With r2SCAN meta-GGA, we obtain for neutral P_i in Ba2Pd6SiP in R-3m, #166 (30-atom cell, μi = μi(pure element)) a formation energy E_f of 0.43 eV.